Computed values

r2SCAN+rVV10 run on Pd₂Ba₃Sb₃ in Cmcm, No. 63 finished: real part of the relative permittivity at 633 nm = 6.0, absorptive part ε_2 of the complex permittivity for 633 nm light = 7.6
DFT-r2SCAN run on ZrRhIrCu in Pmmm finished: real part of the relative permittivity at 633 nm = 16, absorptive part ε_2 of the complex permittivity for 633 nm light = 36
DFT-r2SCAN run on Sn₆Rh₄Sc in I4̄2m, No. 121 finished: real part of the relative permittivity at 633 nm = 14, absorptive part ε_2 of the complex permittivity for 633 nm light = 18
DFT-r2SCAN run on CeMnH5 in Cmcm finished: real part of the relative permittivity at 633 nm = 6.1, absorptive part ε_2 of the complex permittivity for 633 nm light = 2.9
DFT-r2SCAN run on Ba2LaRh9 in R-3m finished: real part of the relative permittivity at 633 nm = -6.4, absorptive part ε_2 of the complex permittivity for 633 nm light = 24
DFT-r2SCAN run on Pt₄LaSi₁₂ in Im3̄, No. 204 finished: real part of the relative permittivity at 633 nm = 2.2, absorptive part ε_2 of the complex permittivity for 633 nm light = 11
DFT-r2SCAN run on Hg₃Li in P6₃/mmc, No. 194 finished: real part of the relative permittivity at 633 nm = -18, absorptive part ε_2 of the complex permittivity for 633 nm light = 29
r2SCAN+rVV10 run on MgInBi in Pnma finished: real part of the relative permittivity at 633 nm = -4.7, absorptive part ε_2 of the complex permittivity for 633 nm light = 27
DFT-r2SCAN run on Ru5Ir3 in Cmmm finished: real part of the relative permittivity at 633 nm = -23, absorptive part ε_2 of the complex permittivity for 633 nm light = 45
r2SCAN+rVV10 run on Sr₃GeN in Pm3̄m, No. 221 finished: real part of the relative permittivity at 633 nm = 4.3, absorptive part ε_2 of the complex permittivity for 633 nm light = 1.4
DFT-r2SCAN run on Rh₂Th in P6₃/mmc, No. 194 finished: real part of the relative permittivity at 633 nm = 12, absorptive part ε_2 of the complex permittivity for 633 nm light = 31
DFT-r2SCAN run on CaCuAgGe2 in I-4m2 finished: real part of the relative permittivity at 633 nm = 1.9, absorptive part ε_2 of the complex permittivity for 633 nm light = 8.9
DFT-r2SCAN run on Zn₁₅Pt₂Ca₂ in R3̄m, No. 166 finished: real part of the relative permittivity at 633 nm = -16, absorptive part ε_2 of the complex permittivity for 633 nm light = 16
DFT-r2SCAN run on Sn₆CoY₂ in Cmmm, No. 65 finished: real part of the relative permittivity at 633 nm = 1.4, absorptive part ε_2 of the complex permittivity for 633 nm light = 26
DFT-r2SCAN run on Al₂Au₂Ag₇ in C2/m, No. 12 finished: real part of the relative permittivity at 633 nm = -11, absorptive part ε_2 of the complex permittivity for 633 nm light = 14
r2SCAN+rVV10 run on YBa₃Se₄ in Cmmm, No. 65 finished: real part of the relative permittivity at 633 nm = 3.1, absorptive part ε_2 of the complex permittivity for 633 nm light = 0.27